DFT results

Compound & Method & Length of the breaking O-H bond in the transition state [Å] & H-I bond length in the transition state (forming bond) [Å] & Magnitude of the imaginary vibrational wavenumber at the saddle point, slab kept rigid [cm-1] & net Bader charge of the adsorbate at the transition state [e] & ZPE difference between transition state and initial state [eV] \\
\hline
surface reaction CH$_{3}$OH(ads) + I(ads) → CH$_{3}$O(ads) + HI(ads) on Mo(321) & rev-vdW-DF2 & 1.72 & 1.74 & 308 & -0.61 & -0.16 \\